Simulation summary

r2SCAN predicts that a Ga atom (neighbours O at 1.85, 1.86, 1.86 and 1.88 Å; nearest metal Zn at 2.82 Å; 1.75 Å from the defect) at an O vacancy with one H 3.6 Å away (charge 0; as H on metal; the missing O was bonded to 1 In, 2 Ga and 1 Zn; the metals nearest to the vacant site are Ga at 1.8 Å, Zn at 2.7 Å, Ga at 3.0 Å, Ga at 3.4 Å and Ga at 3.7 Å) in a-InGaZnO₄ at a low density of 4.75 g/cm³ (remark: a learned potential made the glass; this form is never the stable one in HSE06) has a s-orbital spin population in the atom's PAW sphere of 0.002 electrons, an on-site p spin magnetisation within the PAW radius of 0.001 electrons and an atomic d spin population ρ_d within the PAW radius of 0.001 electrons.
LAK on r2SCAN geometries predicts that an H atom (neighbours Ga at 1.86 Å (which has 4 O); nearest O at 2.43 and 2.44 Å; H at 0.922 Å) at an O vacancy holding two H (charge +1; as H2; the missing O was bonded to 2 Ga and 2 Zn; nearest metals Ga at 2.2 Å, Ga at 2.3 Å, Zn at 2.3 Å, Zn at 2.4 Å and Zn at 3.4 Å) in gallium zinc oxide (amorphous, 2 Ga per 1 Zn) (remark: a learned potential made the glass; this form is never the stable one in HSE06) has a s-orbital spin population in the atom's PAW sphere of 0.061 electrons.